First-principles data

1. the gas-phase ion-pair formation e⁻ + W(C6H6)2 → W(C6H6)⁻ + C6H6⁺ + e⁻: PBE0-D3(BJ)//ωB97X-D3(BJ) (remark: not checked against measurements; a ground state's spin is unsure) thermochemical threshold energy at 0 K 12.30 eV
2. bare Ru(0001), Cl atom (bonded to Nb, and to Ru of the surface; one of 2 alike) of intact adsorbed NbCl5, coverage 0.99 per nm²: PBEsol ΔSCF on r²SCAN+rVV10 geometries (remark: not checked against measurements) core-level Cl 2p3/2 binding-energy shift (relative to Cl bonded to Nb in gaseous NbCl5, 2.32 Å from its heavy neighbour, after adding the adsorbate-free surface's work function) -1.43 eV
3. two-atom system of uncharged Te and Pb in free space, lowest electronic state found, the interaction energy over the bare nuclei's repulsion: scalar-relativistic r²SCAN (remark: not checked against measurements; lacks spin-orbit coupling, which matters here) screening function (2 Å apart) 6.54e-05, screening function (2.2 Å apart) -6.81e-05, screening function (2.4 Å apart) -0.000136
4. CH3CH(CH3)NCCH3 adsorbed on Si-terminated CoSi2(111): rev-vdW-DF2 shortest bond from adsorbate C to surface Co 1.93 Å, shortest bond from adsorbate N to surface Si 1.83 Å, longest C-C bond length within the adsorbate 1.53 Å, longest C-N bond length within the adsorbate 1.48 Å
5. freestanding HfO2 membrane with (011) faces and 8 cation layers, derived from the polar oIII polymorph (Pca2_1), polar axis c, with 4 H2O taken up on each face and 1 × (H⁺ taken off on the positive face and H⁺ added on the negative face) per 37 Å² cell: PBEsol on r²SCAN+rVV10 geometries (remark: not checked against measurements) surface energy (mean of both faces, relative to the crystal and free H2O at 0 K) -0.6 J/m², energy relative to the bulk monoclinic (P21/c) phase and free H2O at 0 K -101.5 meV per cation, energy of the crystal that it was cut from relative to the bulk monoclinic (P21/c) phase 60.0 meV per cation
6. gaseous HfMe2: r²SCAN-D4//PBE0-D3(BJ) energy of the triplet relative to the singlet 22.7 kJ/mol
7. two-atom system of uncharged Be and Ne in free space, lowest electronic state found: scalar-relativistic r²SCAN energy of the next electron configuration found above the lowest (0.05 Å apart) 0.62 eV, energy of the next electron configuration found above the lowest (0.07 Å apart) 0.06 eV, energy of the next electron configuration found above the lowest (0.1 Å apart) 0.56 eV, energy of the next electron configuration found above the lowest (0.125 Å apart) 0.48 eV, energy of the next electron configuration found above the lowest (0.15 Å apart) 0.29 eV, energy of the next electron configuration found above the lowest (0.2 Å apart) 0.05 eV
8. aqueous GeH(OH)2-SiH3 + HF reaction (Ge–Si cleavage, SiGe cluster model), 3 further explicit waters, etchant at 1 mol/L, associative path: PBE0-D3(BJ)/SMD//B3LYP-D4 (remark: this method missed its lab check; the change with temperature is unreliable; ωB97M-V's barriers for Ge and SiGe are far above those from measured etch rates) log10 of the Eyring rate per bond in s⁻¹ (80 °C, 1 mol/L of etchant) -10.9
9. clean W(110), 3-hexyne adsorbed, 1.13 nm² cell, gas at 10 Pa: transition-state theory on rev-vdW-DF2//r²SCAN+rVV10 (remark: this method missed its lab check on desorption) log10 of the equilibrium fractional coverage by the intact molecule, ignoring reactions (250 °C) 0.0
10. Mo(PhEt)2 adsorbed on Mo(110) precovered with 0.6 PhEt per nm², 1.75 nm² cell, PhEt: ethylbenzene: RPBE//rev-vdW-DF2 (remark: the same calculation in rev-vdW-DF2 missed its lab check on clean surfaces) adsorption energy (negative if bound) 0.72 eV, change in adsorption energy from the clean surface (positive if weaker) 0.50 eV
11. HZO [Pc, monoclinic], O monovacancy, polar orthorhombic phase, Hf and Zr in alternate (001) planes, charge -1, spin 1/2, on the O site with 2 Hf and 2 Zr at a mean 2.19 Å, about C1 symmetry, nucleus: Zr with 6 O at 2.10 to 2.26 Å, 3.33 Å from the atom with the most spin: PBEsol on HSE06 geometries (remark: not checked against measurements) quadrupole coupling eQVzz/h of ⁹¹Zr -35.5 MHz
12. hexagonal gallium(III) nitride, Mg interstitial defect: HSE (remark: a further charge may be stable; a lower state may be missing; this method missed its lab check) highest stable charge 2 e, lowest stable charge 0.00 e
13. free-standing (0001) film of 4 cation layers cut from layered hexagonal (P63/mmc) ZnO, indexed on a 3.4 × 3.4 × 4.4 Å cell, bare: one-shot HSE06 on r²SCAN+rVV10 orbitals and geometries (remark: this method missed its lab check; the k-mesh can miss a band edge) ionisation energy (from the bulk band edge, mean of both faces) 6.70 eV
14. BaSnO3 crystallized in a perovskite lattice, (111) film at -2% biaxial strain, space group C2/c, pseudocubic axes a ≤ b ≤ c, single domain at 0 K and fixed strain: DFT-LDA (remark: not checked against measurements; its symmetry isn't settled) mean static permittivity 18.3, static permittivity normal to the film 19.5, static permittivity along a 18.4, static permittivity along b 18.4, static permittivity along c 18.1
15. amorphous SiO2 with 4.1 OH per nm², tetraisopropoxohafnium adsorbed on a full inhibitor layer of acetic acid (bound by AcOH + OH* → C2H3O2* + H2O; 3.4 per nm²), less one molecule per cell,, 1.45 nm² cell, gas at 10 Pa: transition-state theory on rev-vdW-DF2//r²SCAN+rVV10 (remark: not checked against measurements; one patch of a glass that a learned potential made; the slab has a lower form; with estimated vibrations) log10 of the equilibrium fractional coverage by the intact molecule, ignoring reactions (250 °C) -3.9
16. Si(110) surface with all other sites capped by H, band of the twist of SiH2 bonded to Cl and Si (one mode per cell) at the reacting site before the step SiH2Cl* → SiH* + HCl(g) (at two bonded surface atoms (Si-SiH2Cl and Si-H)), 1.3 nm² cell: r²SCAN+rVV10 (remark: not checked against measurements; this method's intensities are noisy on Si and Ge, and weak ones by twofold or more) infrared intensity (per cell, field normal to the surface) 0.0 km/mol